Simulation summary

At the HSE06 on r2SCAN geometries level, a Ga atom (bonded to 4 O; 2.98 Å from the defect) at interstitial H (charge +1; as a hydroxyl; nearest metals In at 2.5 Å, Zn at 2.5 Å, Zn at 2.7 Å, Zn at 2.7 Å and In at 2.7 Å) in amorphous InGaZnO4 generated with a cooling rate of 270 K/ps (remark: such values missed their lab check; a learned potential made the glass) shows a ⁷¹Ga quadrupolar coupling constant C_Q of 20.9 MHz.